Computed values

formula  symmetry  theory  remark  result
Hf<sub>3</sub>ZrAs<sub>4</sub>  P3m1  r²SCAN  -  shear modulus 71.7 GPa; Young's modulus 182 GPa; Poisson ratio 0.27; density 9.64 g/cm³; hydrostatic bulk modulus 132 GPa; universal anisotropy index 1.0
Cr<sub>3</sub>RhS<sub>6</sub>  R-3  r²SCAN  -  shear modulus 56.4 GPa; Young's modulus 138 GPa; Poisson ratio 0.22; density 4.38 g/cm³; hydrostatic bulk modulus 82.4 GPa; universal anisotropy index 0.18
Sr6Pt2Ag  P-31m  r²SCAN  metallic, and in good metals electrons carry most of the heat  bulk over shear modulus 2.23; longitudinal sound speed 2.86 km/s; transverse sound speed 1.52 km/s; mean sound speed 1.69 km/s; Debye temperature 148 K; minimum lattice thermal conductivity 0.28 W/(m K)
AgBi<sub>2</sub>TeO<sub>8</sub>  C2/m  r²SCAN  -  electrons per atom (filled shells, Te 5s) 0.7; band centre from the Fermi level (filled shells, Te 5s) -10.55 eV; electrons per atom (filled shells, Te 5p) 1.3; band centre from the Fermi level (filled shells, Te 5p) -6.32 eV; electrons per atom (filled shells, O 2p) 5.0; band centre from the Fermi level (filled shells, O 2p) -3.48 eV
LaMg<sub>3</sub>Rh  P2<sub>1</sub>/m  r²SCAN  -  unscreened plasma energy of free electrons 2.90 eV; least unscreened plasma energy over polarisations 2.64 eV; lowest plasmon 11.48 eV; plasmonic quality −ε1/ε2 at 633 nm 0.48; sunlight absorbed by an opaque piece 35 %; daylight through a 10 nm film 27 %
RbCeSiS4  P21  r2SCAN+rVV10  -  site moments (Ce) 0.99 μB
BaReN<sub>3</sub>  C2/c  r²SCAN  -  volume 18.9 Å³ per atom
Rb<sub>3</sub>BaMg<sub>2</sub>F<sub>9</sub>  P-3m1  r²SCAN  -  energy above hull 60 meV/atom; cohesive energy 4.57 eV/atom; density 4.09 g/cm³
SrAl4Sb2O12  I4/m  r²SCAN  -  bulk over shear modulus 2.88; longitudinal sound speed 6.83 km/s; transverse sound speed 3.33 km/s; mean sound speed 3.74 km/s; Debye temperature 499 K; minimum lattice thermal conductivity 1.5 W/(m K)
La<sub>2</sub>Au<sub>4</sub>Ga<sub>3</sub>Sn  P-4m2  r²SCAN  -  volume 21.7 Å³ per atom
RbPdRu<sub>2</sub>O<sub>8</sub>  C2/m  r²SCAN  -  hole mass (along a) 1.1 m_e; hole mass (along b) 1.5 m_e; hole mass (normal to the ab plane) 46 m_e
C<sub>2</sub>H<sub>7</sub>NaO<sub>4</sub>S<sub>2</sub>  Pna2<sub>1</sub>  r2SCAN+rVV10  -  electron mass (along c) 0.63 m_e; electron mass (along b) 0.64 m_e